monoclinic In4SiO8 (space group No. 12) by mBJ => electron effective mass m* 0.35 mₑ
monoclinic ordered ZnAl1.5Ga0.5Te4 (space group No. 5) by PBEsol => electron effective mass m* 0.31 mₑ
trigonal LiGeBiSe3 (space group No. 156) by PBEsol => electron effective mass m* 0.22 mₑ
orthorhombic SbNO (space group No. 24), -1.5% uniaxial strain along [001] by LDA => electron effective mass m* 0.42 mₑ